DFT results

Q: What does LDA give for a Sn₂Au₂Ba(100) slab (space group No. 129) (9.5 Å film)?
A: The work function φ is 3.6 eV.

Q: What does HSE06 give for a CoIr(101̄1) slab (space group No. 164) (6.6 Å film)?
A: The work function φ is 4.5 eV.